Q: What does transition-state theory on CCSD(T)//PBE0-D3(BJ) give for the gas-phase reaction ZnEt2 + H2O → ZnEt(OH) + C2H6 (remark: not checked against measurements; the barrier from the reactants' complex may be much higher)?
A: The log10 of the rate per molecule in s⁻¹ under 100 Pa of the co-reactant (200 °C) is -5.7, the log10 of the rate per molecule in s⁻¹ under 100 Pa of the co-reactant (300 °C) is -4.3 and the log10 of the rate per molecule in s⁻¹ under 100 Pa of the co-reactant (400 °C) is -3.2.

Q: What does HSE06 on r²SCAN geometries give for a Ga atom (bonded to 4 O; 3.95 Å from the defect) at an O vacancy (charge 0; the missing O was bonded to 2 In, 1 Ga and 1 Zn; nearest metals In at 1.8 Å, Zn at 1.9 Å, Ga at 2.2 Å, In at 2.7 Å and Zn at 3.2 Å) in a-InGaZnO4 (remark: such values missed their lab check; a learned potential made the glass)?
A: The quadrupole coupling C_Q of ⁷¹Ga is 26.9 MHz.

Q: What does rev-vdW-DF2 give for the elementary step SiF3I* → SiF2I* + F* on Si-terminated MoSi2(10-11) (hexagonal phase) (remark: not checked against measurements)?
A: The reaction energy (each species adsorbed separately) is -0.64 eV.

Q: What does r²SCAN+rVV10 give for the reaction O-H* + O-Hf(NEtMe)3* → (O)2Hf(NEtMe)2* + HNEtMe (later ligand exchange; following O-H* + Hf(NEtMe)4 → O-Hf(NEtMe)3* + HNEtMe; the grafted Hf is bonded to two O of the surface) on hydroxylated (-111) surface of monoclinic HfO2, bearing 2.3 terminal and 2.3 bridging OH groups per square nanometre (1.31 nm² surface cell)?
A: The H-N distance at the transition state (a bond that the reaction forms) is 1.37 Å, the O-H distance at the transition state (a bond that the reaction breaks) is 1.18 Å, the Hf-N distance at the transition state (a bond that the reaction breaks, shorter of two) is 2.20 Å, the Hf-N distance at the transition state (a bond that the reaction breaks, longer of two) is 3.64 Å and the lower bound on the transition state's imaginary frequency is 826 cm-1.

Q: What does HSE06-D3//r²SCAN+rVV10 give for hydroxylated wurtzite ZnO(10-10) with 3.0 terminal OH, 3.0 bridging OH and 3.0 H2O per nm², with CH4 adsorbed (molecular adsorption, coverage 0.75 nm⁻²) (remark: not checked against measurements)?
A: The adsorption energy (negative if bound) is -0.20 eV.

Task: estimate the r²SCAN + Boltzmann transport result for Al-terminated CsCl-type NiAl(100) with a flat, clean surface (131 Å² surface cell) (remark: this method missed its lab check on pure metals).
Answer: diffuseness 1 - p of electron scattering (share of drift momentum lost, 0 if specular) 0.023, added resistivity times thickness per surface of a thick film 0.26 μΩ cm nm, diffuseness 1 - p of electron scattering (share of drift momentum lost, 0 if specular) (before relaxation) 0.021 and added resistivity times thickness per surface of a thick film (if it were fully diffuse) 11.37 μΩ cm nm

Q: What does PBEsol ΔSCF on r²SCAN+rVV10 geometries give for a C atom (in C3H7O; bonded to 3 H and C; one of 2 alike) of reacted acetone (turned into C3H7O (with H from the slab, on Si)) on H-terminated Si0.5Ge0.5(100)-(2×1) (one H per dimer atom) (adsorbed at a surface density of 0.82 × 10¹⁴ per cm²) (remark: one random arrangement of the alloy; other products may be lower)?
A: The core-level C 1s binding energy (from the vacuum level of the adsorbate-free surface, calibrated to one measured line) is 289.36 eV.

Q: What does r²SCAN+rVV10 give for perovskite SrTiO3 with 4 Ba for Sr in 8 formula units (one quasi-random cell, (001) film at -1% biaxial strain, space group P42mc, pseudocubic axes a ≤ b) (remark: this method missed its lab check; for one orientation of the dopants; the cell is polar, so this may be a frozen ferroelectric's response; r2SCAN+rVV10 missed a lab check of how strain shifts anatase's soft mode; omits the quantum motion that keeps real SrTiO3 non-polar)?
A: The soft-mode frequency along a is 74 cm-1, the soft-mode frequency along b is 74 cm-1, the soft-mode frequency along c is 165 cm-1, the soft-mode share of the ionic permittivity along a is 0.96, the soft-mode share of the ionic permittivity along b is 0.96 and the soft-mode share of the ionic permittivity along c is 0.27.

Q: What does r²SCAN-D4//ωB97X-D3(BJ) give for the gas-phase dissociative ionization e⁻ + SiFCl → SiCl⁺ + F + 2 e⁻ (remark: not checked against measurements)?
A: The thermochemical threshold energy at 0 K is 13.73 eV.

Task: estimate the ωB97M-V without VV10//ωB97X-D3(BJ) result for gaseous Mo(CO)2(NH3) (name: amminedicarbonylmolybdenum) (remark: a ground state's spin is unsure).
Answer: dipole moment 8.35 D

Q: What does r²SCAN + Boltzmann transport with a constant mean free path give for tetragonal NaSn5 (P-42_1m, tetragonal) (r2SCAN lattice parameters and atomic positions) (remark: this method missed its lab check; so anisotropic that a polycrystal's value can lie far from the mean)?
A: The ordinary weak-field Hall coefficient at 295 K (negative if electron-like) (field along a) is -30.4 ×10⁻¹⁰ m³/C, the ordinary weak-field Hall coefficient at 295 K (negative if electron-like) (field along c) is -0.932 ×10⁻¹⁰ m³/C and the ordinary weak-field Hall coefficient at 295 K (negative if electron-like) (averaged over directions) is -20.6 ×10⁻¹⁰ m³/C.

Task: estimate the LAK on r²SCAN geometries result for an In atom (neighbours O at 2.09, 2.13, 2.15, 2.20 and 2.28 Å; nearest metal Zn at 3.10 Å; 7.05 Å from the defect) at an O vacancy holding one H (charge 0; as H on metal; the missing O was bonded to 1 In and 3 Ga; nearest metals Ga at 1.8 Å, Ga at 2.0 Å, Ga at 2.4 Å, In at 2.5 Å and Ga at 3.3 Å) in a-InGaZnO (In:Ga:Zn = 1:4:1) (remark: not checked against measurements; a learned potential made the glass; the isotropic part lacks core polarization; this form is never the stable one in HSE06).
Answer: isotropic ¹¹⁵In hyperfine coupling 127 MHz, principal ¹¹⁵In hyperfine value (smallest in size) 124 MHz, principal ¹¹⁵In hyperfine value (middle in size) 124 MHz and principal ¹¹⁵In hyperfine value (largest in size) 134 MHz

Q: What does r²SCAN+rVV10 give for an adsorbed cobalt cluster of 3 atoms on clean GaN(10-10) (lowest in energy among the flat-lying isomers)?
A: The shortest Co-Co distance within the cluster is 2.25 Å, the shortest distance to a surface N atom is 1.91 Å, the net Bader charge on the cluster is 0.59 e, the net Hirshfeld spin moment on the cluster is 5.4 μB and the adhesion energy against the free cluster frozen in this shape (positive if bound) is 5.70 eV.

Q: What does r²SCAN with HSE06 band edges give for a substitutional rhodium atom in Ge (remark: an unsure finite-size correction; spin-orbit coupling matters here, and is left out; less sure for a partly filled d or f shell; a charge may not be stable; this method missed its lab check)?
A: The transition level above valence band (+1/0) is 0.10 eV and the transition level below conduction band (+1/0) is 0.66 eV.

Task: estimate the rev-vdW-DF2 result for the reaction CCHCHCCHO* + O* → CCHCHCCO* + OH* on the Rh(211) surface.
Answer: C-H distance in the transition state (breaking bond) 1.47 Å, H-O distance in the transition state (forming bond) 1.16 Å, magnitude of the transition state's imaginary frequency (rigid slab) 1171 cm-1, net Bader charge on the adsorbate in the transition state -1.37 e and zero-point correction to the forward barrier -0.18 eV

Task: estimate the r2SCAN meta-GGA result for hydrogen incorporated on the oxygen sublattice in orthorhombic HfZrO4 (Cmmm, orthorhombic) (site 4g, first coordination shell of 1 Hf and 2 Zr, d_avg = 2.10 Å) (remark: this charge state isn't settled).
Answer: Bader charge of the H atom (defect charge -2) -0.75 e

Task: estimate the optB86b-vdW result for a bilayer of WSSe (S-W-Se from the bottom) in AbA CbC stacking (bottom-up stacking notation, uppercase anions) (remark: not checked against measurements).
Answer: valence band maximum relative to the vacuum above -4.569 eV and conduction band minimum relative to the vacuum above -3.475 eV

Task: estimate the LAK on r²SCAN geometries result for an O atom (bonded to 2 Ga and 1 Zn; 3.90 Å from the defect) at an O vacancy (charge +2; the missing O was bonded to 3 Ga and 1 Zn; nearest metals Ga at 2.1 Å, Ga at 2.3 Å, Ga at 2.8 Å, Zn at 2.9 Å and Ga at 3.1 Å) in a-GaZnO (Ga:Zn = 5:1) (remark: such values missed their lab check; a learned potential made the glass; includes a lasting rearrangement of the glass).
Answer: quadrupole coupling C_Q of ¹⁷O 4.61 MHz

Task: estimate the harmonic transition-state theory on optB88-vdW//rev-vdW-DF2 result for the reaction PFO* → PF* + O* on Mo(110) (remark: the same calculation in rev-vdW-DF2 missed its lab check on barriers).
Answer: log10 of the forward rate constant in s⁻¹ (200 °C) 8.9, log10 of the forward rate constant in s⁻¹ (300 °C) 9.6, log10 of the forward rate constant in s⁻¹ (400 °C) 10.1 and log10 of the backward rate constant in s⁻¹ (300 °C, per site at unit coverages) -3.5

Task: estimate the DD-PBE0 result for fluorine incorporated in place of oxygen in an amorphous In-Zn-O network (In-to-Zn ratio of 1 to 1) (Fermi level at the conduction band edge, reference states ½F2 and ½O2, oxygen site with original nearest neighbors Zn (1.93 Å) and In (2.11, 2.13, 2.62 Å)) (remark: a learned potential made the glass; not checked against measurements; one site in one model).
Answer: formation energy (charge +1) -0.85 eV and formation energy (charge -1) 1.47 eV

Q: What does ωB97M-V/SMD//B3LYP-D4 give for the aqueous cleavage of the Si-F bond of SiF3-F by HO2⁻ (keeping its O-O bond) (3 added explicit waters, c(etchant) = 1 mol/L, along the associative path) (remark: this method missed its lab check)?
A: The Gibbs energy barrier at 25 °C (largest rise from the reactants or any minimum reached first, even off the path) is 65.5 kJ/mol and the log10 of the Eyring rate per bond in s⁻¹ (25 °C, 1 mol/L of etchant) is 1.3.

Q: What does DFT (PBEsol) give for (In, Nb)-codoped t-ZrO2 (P42/nmc) with dopants on 12.5% and 12.5% of cation sites, respectively (0 GPa, Zr24In4Nb4O64 quasirandom supercell, single configuration) (remark: not checked against measurements)?
A: The shortest edge of the pseudocubic cell is 5.072 Å, the middle edge of the pseudocubic cell is 5.073 Å and the longest edge of the pseudocubic cell is 5.228 Å.

Task: estimate the DD-PBE0 + transition-state theory with r²SCAN prefactors result for a-In-Zn-O (In:Zn = 1:3) containing an H_i defect (sample #5, 153 atoms) (remark: a learned potential made the glass; the activation energy is too high, to judge by measurements; the highest saddle's energy is only estimated).
Answer: log10 of the defect's diffusivity in cm²/s (charge +1, at 100 °C) -19.6, log10 of the defect's diffusivity in cm²/s (charge +1, at 200 °C) -15.8, log10 of the defect's diffusivity in cm²/s (charge +1, at 300 °C) -13.3 and log10 of the defect's diffusivity in cm²/s (charge +1, at 400 °C) -11.6

Task: estimate the r²SCAN+rVV10 result for the reaction O-H* + HfCp2Cl2 → O-Hf(C5H5)2Cl* + HCl (HfCp2Cl2 = dichlorobis(cyclopentadienyl)hafnium) on a-Ta2O5 (4.7 OH/nm²) (1.27 nm² supercell) (remark: one patch of a glass that a learned potential made; the slab has a lower form).
Answer: Bader charge of the reacting O atom at the transition state -1.29 e, Bader charge of the reacting H atom at the transition state 0.60 e, Bader charge of the reacting Hf atom at the transition state 2.31 e and Bader charge of the reacting Cl atom at the transition state -0.71 e